DFT results

compound, space group, theory, result
As4Ca3In2, C2/c, r²SCAN+rVV10, energy of formation -0.98 eV per atom
CmPoBr, P4/nmm, r²SCAN+rVV10 shifted to the HSE06 gap, refractive index at 589 nm (across c) 3.94; refractive index at 589 nm (along c) 3.56
Ba3O6Ru, C2/m, HSE06, mean electron mass 3.80 electron masses
CrV4, R-3m, r2SCAN, colour CIELAB (L*) 79; colour CIELAB (a*) -1; colour CIELAB (b*) 0.00; colour CIELAB (C*) 1
EuLu2O4, Pnma, r2SCAN, computed band gap 0.33 eV
Cu2Sn7Sr3, Cmmm, r2SCAN, colour CIELAB (L*) 82; colour CIELAB (a*) 2; colour CIELAB (b*) 4; colour CIELAB (C*) 5
Ca3Ge4Ir2, C2/m, r2SCAN, shear modulus 42.8 GPa; Young's modulus 108 GPa; Poisson ratio 0.27; density 7.10 g/cm³; hydrostatic bulk modulus 75.9 GPa; universal anisotropy index 0.79
Sc2HfCo5B2, P4/mbm, r2SCAN, net spin moment (with spin-orbit coupling) 0.30 μB per formula unit